Relaxed structures from a DFT study of Mo on Al's site near the interface of amorphous Al2O3 on amorphous InGa3Zn2O8

They can include metastable forms and reference structures, such as a clean host or a free molecule. Learned potentials proposed many of the starting structures, and made any amorphous part.

A periodic cell (Al51Ga30In10MoO158Zn20, charge +1, net moment 2 μB), relaxed in HSE06:
270
Lattice="11 0 0 0 11 0 0 0 25.3497" pbc="T T T"
Ga 8.362 3.932 0.216
O 7.861 9.367 0.21
O 0.269 9.903 0.272
In 2.526 3.902 0.402
Zn 7.527 0.306 0.691
Zn 3.583 0.686 0.675
O 5.594 7.199 0.664
Ga 5.537 5.246 0.938
Ga 9.577 9.087 0.917
Ga 3.441 7.34 0.976
O 3.682 5.47 1.114
O 8.943 5.493 1.121
O 5.789 3.193 1.194
In 10.973 6.193 1.227
O 1.513 7.718 1.168
O 8.984 2.858 1.589
O 0.341 0.996 1.734
O 2.967 2.311 1.669
Zn 10.933 2.884 1.657
O 3.278 10.121 1.739
Zn 1.434 9.695 1.88
O 8.973 10.543 2.131
O 6.277 0.361 2.188
O 0.735 4.491 2.339
O 9.871 7.799 2.316
Ga 6.043 2.104 2.609
Zn 8.295 6.419 2.74
O 3.934 7.821 2.745
O 5.987 5.53 2.769
Ga 10.28 0.389 3.122
O 7.244 8.01 3.078
Zn 8.684 3.678 3.263
Ga 5.613 7.301 3.322
Ga 3.85 9.891 3.447
Ga 2.821 2.028 3.452
In 7.285 10.014 3.457
O 0.365 9.844 3.579
O 4.649 2.555 3.849
O 7.275 2.461 3.935
Zn 4.767 4.589 3.883
O 0.943 6.743 3.893
Ga 10.7 8.088 3.951
O 2.868 0.367 4.135
Ga 1.258 4.836 4.07
O 9.999 1.841 4.271
O 8.7 5.252 4.278
Zn 2.8 7.147 4.277
O 5.42 9.758 4.376
O 1.755 2.968 4.57
O 3.101 5.223 4.657
O 8.613 10.684 4.941
O 2.958 8.923 5.008
O 5.15 7.223 5.147
Zn 1.592 10.334 5.093
Ga 8.302 1.53 5.201
Ga 5.481 2.47 5.547
O 5.905 4.276 5.603
O 10.035 8.039 5.633
Zn 10.711 2.911 5.835
O 0.523 4.709 5.817
Ga 4.616 8.855 5.946
O 6.644 1.178 6.114
In 7.811 4.988 6.167
Zn 4.815 5.858 6.406
O 8.753 2.875 6.485
In 2.44 3.878 6.505
Zn 10.742 6.346 6.569
O 4.05 2.462 6.729
In 9.109 9.589 6.688
O 0.584 10.309 6.687
O 4.547 10.444 6.971
O 7.097 9.183 7.229
O 0.959 2.467 7.419
O 9.164 5.755 7.442
Ga 6.314 10.83 7.365
O 1.293 7.074 7.509
Zn 1.546 0.614 7.708
O 3.625 5.098 7.728
O 6.308 6.004 7.663
O 4.226 8.05 7.762
Ga 0.846 8.776 7.777
O 8.845 0.281 8.073
Ga 4.448 1.937 8.435
In 8.038 2.235 8.463
O 10.105 8.909 8.487
Ga 3.875 9.787 8.64
O 6.126 1.176 8.69
Zn 2.89 6.726 8.658
In 6.173 7.83 8.759
O 3.156 0.746 8.86
O 2.054 9.527 8.891
Ga 5.447 4.837 8.951
O 7.122 3.992 9.104
Ga 0.368 2.719 9.182
Zn 8.757 5.144 9.198
O 9.659 3.231 9.517
O 5.477 9.705 9.62
O 0.253 0.876 9.708
O 4.49 3.301 9.657
O 1.625 3.926 9.796
Ga 9.594 10.946 9.766
Ga 9.471 7.94 9.904
O 4.861 6.3 9.97
O 7.757 7.343 9.984
Zn 1.936 0.04 10.316
O 10.038 6.259 10.322
Zn 6.308 0.251 10.541
O 8.23 1.025 10.566
O 2.129 6.937 10.613
Ga 3.077 3.334 10.825
In 0.743 5.433 11.028
O 9.769 9.49 10.994
O 2.972 9.8 11.328
O 2.457 1.724 11.511
In 9.154 2.625 11.642
Zn 7.821 6.326 11.731
Ga 4.423 6.362 11.76
Ga 2.195 8.287 11.897
O 0.011 3.615 11.957
O 3.534 4.658 12.049
O 5.344 0.993 12.07
O 8.221 4.469 12.175
O 6.061 6.885 12.442
Zn 3.722 0.099 12.524
O 10.321 1.147 12.831
Ga 1.124 1.423 12.787
Ga 9.829 9.097 12.835
O 3.488 7.468 12.983
O 8.485 7.838 12.975
O 0.624 8.359 12.993
O 0.645 5.738 13.178
Ga 6.2 1.815 13.426
O 2.022 0.006 13.545
O 8.039 2.11 13.619
Ga 6.729 8.226 13.565
O 5.974 3.63 13.676
Zn 4.123 4.135 13.776
Al 7.742 4.102 13.825
O 6.564 10.022 13.817
Mo 0.138 4.074 13.885
O 1.48 2.74 14.01
Al 0.722 7.117 14.278
O 9.71 10.034 14.421
Ga 9.418 0.945 14.565
O 9.419 4.078 14.704
O 7.47 5.614 14.811
Al 3.765 7.505 14.823
O 4.216 5.702 15.028
O 5.535 1.349 15.141
O 5.777 7.614 15.127
O 3.418 9.284 15.13
Al 2.061 10.451 15.196
O 2.105 6.795 15.251
O 10.329 7.263 15.31
Al 6.485 10.823 15.354
O 3.328 3.43 15.541
Al 5.875 5.808 15.669
O 10.557 1.996 15.775
Al 8.764 6.479 15.76
O 8.081 0.378 15.929
Al 1.557 2.529 15.86
O 0.895 4.301 15.877
Al 2.595 5.149 15.884
Al 9.967 8.993 15.924
O 0.694 9.638 16.036
O 2.314 0.958 16.063
O 8.301 8.211 16.116
Al 4.831 2.685 16.194
Al 9.762 3.524 16.477
O 5.843 4.13 16.503
O 5.775 9.784 16.557
Al 6.64 8.215 16.788
Al 4.116 9.325 16.791
O 8.113 2.855 17.022
O 9.016 5.173 16.975
O 4.093 7.61 17.035
O 6.741 6.372 17.207
Al 7.342 4.426 17.413
Al 8.016 1.179 17.52
O 2.646 5.299 17.625
O 2.918 10.188 17.616
O 4.388 1.925 17.679
O 1.625 2.582 17.781
Al 1.176 9.615 17.783
Al 2.76 1.01 17.936
O 10.281 9.121 18.125
O 10.399 3.463 18.215
Al 2.923 6.969 18.174
O 1.471 7.951 18.241
O 6.61 0.581 18.374
Al 1.281 4.346 18.38
O 9.475 0.828 18.456
O 6.935 8.521 18.514
O 0.987 0.224 18.585
Al 0.023 1.812 18.575
O 0.196 5.728 18.587
Al 9.544 5.072 18.984
Al 7.334 6.828 18.984
Al 10.834 7.436 18.977
O 7.586 4.786 19.123
O 9.081 6.867 19.111
Al 5.222 1.519 19.228
Al 9.572 10.274 19.345
Al 6.454 9.999 19.506
O 4.745 9.349 19.582
O 3.465 0.92 19.677
O 3.539 6.787 19.791
O 6.05 2.884 20.143
O 1.969 4.258 20.091
O 6.032 6.429 20.122
O 8.091 10.164 20.229
O 0.578 1.908 20.265
Al 1.096 0.157 20.486
Al 6.215 4.679 20.551
Al 4.969 7.837 20.593
O 2.179 9.734 20.59
O 5.769 0.436 20.651
O 9.881 4.696 20.692
O 0.282 7.478 20.69
Al 3.858 10.45 20.683
O 10.55 10.333 20.773
Al 3.034 5.496 20.854
Al 1.405 3.036 21.267
O 4.452 4.576 21.395
O 6.36 8.717 21.403
Al 6.665 1.787 21.493
Al 1.812 8.154 21.54
Al 0.144 5.817 21.564
O 3.693 8.233 21.865
Al 7.73 9.622 21.879
O 8.338 2.354 21.962
O 7.267 4.872 22.038
O 1.903 6.264 21.954
Al 8.946 4.207 22.144
O 1.1 0.412 22.276
O 2.773 2.443 22.264
O 0.522 4.002 22.405
O 3.989 10.929 22.487
Al 10.721 10.191 22.592
Al 4.224 3.368 22.666
O 9.191 9.067 22.71
O 7.201 0.132 22.833
O 5.707 2.43 22.85
O 9.869 6.027 22.784
O 0.903 8.837 23.035
Al 2.566 0.82 23.053
Al 6.649 5.776 23.435
O 5.091 6.423 23.36
Al 8.545 1.405 23.469
Al 9.332 7.481 23.539
Al 4.285 7.929 23.47
Al 5.464 10.835 23.502
O 10.031 0.492 23.868
O 9.321 3.739 23.93
O 7.651 7.133 23.996
Al 0.084 3.973 24.072
O 5.495 9.152 24.065
O 4.114 3.484 24.419
O 2.967 8.044 24.628
O 2.147 0.553 24.701
Al 5.762 2.586 24.773
O 6.693 4.604 24.824
Al 1.127 8.402 24.777
O 5.173 0.856 24.907
O 7.577 1.918 24.867
O 0.966 5.156 25.01
O 10.34 7.714 24.98
Al 6.653 8.205 25.031
O 0.567 2.601 25.067
Al 0.439 0.759 25.223

A periodic cell (Al51Ga30In10MoO158Zn20, net moment 1 μB), relaxed in HSE06:
270
Lattice="11 0 0 0 11 0 0 0 25.3497" pbc="T T T"
Ga 8.365 3.949 0.214
O 7.87 9.37 0.194
O 0.273 9.905 0.262
In 2.517 3.906 0.417
O 5.584 7.198 0.631
Zn 7.56 0.317 0.7
Zn 3.582 0.684 0.679
Ga 5.533 5.245 0.935
Ga 9.582 9.086 0.914
Ga 3.449 7.35 0.967
O 3.68 5.478 1.101
O 8.956 5.507 1.101
O 5.787 3.194 1.187
In 10.99 6.196 1.236
O 1.52 7.725 1.156
O 8.984 2.866 1.575
O 0.339 0.986 1.738
O 2.971 2.304 1.664
Zn 10.93 2.873 1.668
O 3.284 10.104 1.719
Zn 1.433 9.707 1.881
O 8.982 10.549 2.112
O 6.281 0.357 2.171
O 0.769 4.477 2.311
O 9.878 7.803 2.309
Ga 6.046 2.1 2.603
Zn 8.301 6.414 2.733
O 3.948 7.818 2.735
O 5.993 5.533 2.755
O 7.248 8.016 3.033
Ga 10.275 0.382 3.142
Zn 8.708 3.656 3.277
Ga 5.626 7.302 3.324
Ga 3.858 9.873 3.432
Ga 2.831 2.022 3.451
In 7.294 10.017 3.453
O 0.373 9.84 3.579
O 4.655 2.545 3.841
O 0.954 6.734 3.841
O 7.286 2.45 3.915
Zn 4.788 4.583 3.888
Ga 10.711 8.079 3.948
O 2.876 0.351 4.112
Ga 1.274 4.825 4.054
O 9.997 1.873 4.248
O 8.705 5.252 4.264
Zn 2.806 7.139 4.266
O 5.43 9.741 4.358
O 1.762 2.965 4.558
O 3.111 5.223 4.636
O 8.662 10.688 4.904
O 2.976 8.909 4.997
O 5.177 7.211 5.141
Zn 1.612 10.32 5.094
Ga 8.305 1.528 5.197
Ga 5.476 2.453 5.551
O 5.911 4.258 5.591
O 10.058 8.031 5.631
Zn 10.699 2.93 5.841
O 0.53 4.72 5.794
Ga 4.639 8.846 5.941
O 6.643 1.144 6.077
In 7.822 4.99 6.163
Zn 4.835 5.846 6.402
O 8.744 2.878 6.477
In 2.441 3.881 6.505
Zn 10.762 6.344 6.587
O 4.038 2.441 6.721
In 9.126 9.587 6.681
O 0.627 10.301 6.701
O 4.565 10.435 6.965
O 7.109 9.165 7.203
O 0.951 2.483 7.409
O 9.184 5.743 7.443
Ga 6.338 10.821 7.368
O 1.311 7.065 7.534
O 6.336 5.982 7.648
Zn 1.567 0.648 7.676
O 3.644 5.088 7.72
O 4.256 8.038 7.74
Ga 0.868 8.774 7.801
O 8.831 0.278 8.058
Ga 4.447 1.924 8.43
In 8.044 2.247 8.47
O 10.12 8.922 8.496
Zn 2.933 6.726 8.647
Ga 3.897 9.771 8.632
O 6.131 1.175 8.678
In 6.203 7.813 8.747
O 3.155 0.722 8.85
O 2.093 9.456 8.941
Ga 5.471 4.823 8.954
Ga 0.374 2.716 9.184
O 7.142 3.998 9.153
Zn 8.779 5.164 9.211
O 9.669 3.239 9.525
O 5.501 9.692 9.612
O 0.256 0.868 9.706
O 4.501 3.284 9.658
O 1.646 3.914 9.792
Ga 9.591 10.939 9.754
O 4.884 6.297 9.945
Ga 9.498 7.93 9.91
O 7.793 7.284 9.97
Zn 1.929 0.009 10.299
O 10.125 6.27 10.296
Zn 6.318 0.25 10.537
O 8.232 1.026 10.565
O 2.279 6.913 10.697
Ga 3.09 3.315 10.826
In 0.806 5.435 11.028
O 9.756 9.482 11.003
O 2.982 9.817 11.356
O 2.462 1.712 11.524
In 9.15 2.641 11.629
Zn 7.743 6.318 11.731
Ga 4.316 6.401 11.709
Ga 2.196 8.322 11.944
O 0.024 3.618 11.959
O 3.515 4.655 12.047
O 5.347 1.01 12.068
O 8.218 4.483 12.193
O 5.986 6.914 12.413
Zn 3.708 0.144 12.524
O 10.303 1.166 12.846
Ga 1.109 1.42 12.78
Ga 9.794 9.08 12.832
O 3.46 7.484 13.041
O 8.439 7.83 12.985
O 0.606 8.359 13.005
O 0.67 5.733 13.185
Ga 6.192 1.824 13.429
Ga 6.675 8.23 13.544
O 2.002 0.007 13.558
O 8.028 2.122 13.644
O 5.967 3.637 13.7
Al 7.741 4.097 13.837
Zn 4.125 4.164 13.769
O 6.536 10.025 13.825
Mo 0.134 4.073 13.877
O 1.462 2.73 14.021
Al 0.726 7.11 14.28
O 9.691 10.034 14.413
Ga 9.406 0.952 14.567
O 9.421 4.089 14.713
O 7.459 5.609 14.825
Al 3.749 7.508 14.859
O 5.522 1.353 15.148
O 4.202 5.703 15.053
O 5.77 7.613 15.138
O 3.398 9.289 15.161
Al 2.043 10.453 15.204
O 2.086 6.793 15.289
O 10.319 7.262 15.296
Al 6.468 10.827 15.358
O 3.313 3.43 15.546
Al 5.865 5.806 15.679
O 10.547 1.989 15.8
Al 8.761 6.477 15.753
O 8.069 0.375 15.934
Al 1.54 2.523 15.864
O 0.876 4.293 15.894
Al 2.581 5.14 15.893
Al 9.955 8.991 15.894
O 2.3 0.955 16.078
O 8.303 8.208 16.132
O 0.671 9.644 16.051
Al 4.818 2.689 16.195
Al 9.769 3.533 16.48
O 5.832 4.13 16.52
O 5.764 9.787 16.566
Al 6.636 8.217 16.786
Al 4.105 9.333 16.814
O 8.114 2.861 17.024
O 9.011 5.181 16.983
O 4.083 7.614 17.043
O 6.73 6.373 17.217
Al 7.339 4.428 17.414
Al 8.01 1.184 17.519
O 2.637 5.294 17.636
O 2.904 10.189 17.641
O 4.377 1.925 17.682
O 1.615 2.583 17.792
Al 1.159 9.616 17.798
Al 2.748 1.013 17.943
O 10.394 3.471 18.225
Al 2.911 6.966 18.175
O 1.464 7.95 18.248
O 10.283 9.122 18.168
O 6.605 0.586 18.377
Al 1.267 4.348 18.383
O 9.464 0.834 18.465
O 6.928 8.524 18.516
O 0.973 0.229 18.596
Al 0.013 1.817 18.577
O 0.188 5.735 18.594
Al 9.536 5.076 18.989
Al 7.326 6.831 18.984
Al 10.824 7.443 18.988
O 7.581 4.785 19.126
O 9.071 6.868 19.127
Al 5.215 1.52 19.229
Al 9.568 10.284 19.358
Al 6.449 10 19.511
O 4.737 9.352 19.578
O 3.456 0.924 19.685
O 3.534 6.788 19.791
O 6.046 2.884 20.142
O 1.959 4.263 20.095
O 6.026 6.429 20.122
O 8.085 10.172 20.233
O 0.568 1.915 20.271
Al 1.088 0.165 20.493
Al 6.211 4.679 20.549
Al 4.963 7.838 20.59
O 2.166 9.737 20.59
O 5.76 0.437 20.65
O 9.879 4.695 20.695
O 0.276 7.479 20.699
Al 3.848 10.448 20.684
O 10.54 10.349 20.789
Al 3.03 5.497 20.854
Al 1.4 3.04 21.271
O 4.446 4.573 21.388
O 6.357 8.722 21.392
Al 6.66 1.786 21.492
Al 1.806 8.158 21.543
Al 0.143 5.817 21.57
O 3.689 8.247 21.859
Al 7.726 9.624 21.881
O 8.334 2.356 21.958
O 7.264 4.873 22.035
O 1.903 6.269 21.956
Al 8.941 4.209 22.144
O 1.1 0.419 22.281
O 2.77 2.448 22.266
O 0.522 4.008 22.408
O 3.984 10.932 22.485
Al 10.717 10.199 22.601
Al 4.22 3.373 22.668
O 9.187 9.069 22.71
O 7.196 0.137 22.826
O 5.703 2.435 22.846
O 9.862 6.028 22.782
O 0.901 8.844 23.033
Al 2.567 0.826 23.057
O 5.09 6.427 23.321
Al 6.646 5.781 23.431
Al 8.542 1.412 23.468
Al 9.331 7.484 23.541
Al 4.288 7.933 23.462
Al 5.46 10.841 23.5
O 10.025 0.495 23.867
O 9.318 3.736 23.924
O 7.647 7.138 23.987
Al 0.082 3.972 24.076
O 5.5 9.156 24.053
O 4.111 3.492 24.419
O 2.969 8.047 24.614
O 2.146 0.556 24.702
Al 5.757 2.586 24.773
O 6.694 4.612 24.818
Al 1.13 8.406 24.775
O 5.158 0.863 24.895
O 7.57 1.916 24.861
O 0.966 5.16 25.001
O 10.345 7.717 24.974
Al 6.657 8.214 25.027
O 0.561 2.598 25.067
Al 0.439 0.76 25.23
